Calculated properties

Crystal & Space group & System & Theory & Remark & Result \\
\hline
TiN/o-Hf₀.₅Zr₀.₅O₂/TiN stack in short circuit ((001)-oriented Pca2_1 film, Ti-terminated (111) electrodes) & - & 8 cation planes thick, ordered alloy, rock-salt TiN strained to fit the film, abrupt single-domain model, polarization counted from cubic fluorite, polarized from bottom to top, with one added H atom between cation planes 4 and 5 from the bottom, one per 79 Å², neutral cell & PBEsol with a finer k-mesh on r²SCAN+rVV10 geometries & not checked against measurements; the film became distorted at an interface & energy to add one H relative to H₂ at 0 K, uncorrected 1.80 eV \\
IGZO & R3m & Fe_In defect, ordered model, charge +1, 4 unpaired electrons, no free-carrier scattering, 1e20 defects/cm³, averaged over directions & r²SCAN + T-matrix and Boltzmann transport & this method missed its lab check on dopants that give free carriers; the defect's scattering is probably a little low; leaves out scattering by the defect's spin or reorientation; the change in the bonds probably reaches beyond the atoms calculated; the real, disordered material conducts heat much less well & κL at 200 K 31.9 W m⁻¹ K⁻¹; κL at 400 K 14.6 W m⁻¹ K⁻¹; κL at 600 K 9.49 W m⁻¹ K⁻¹ \\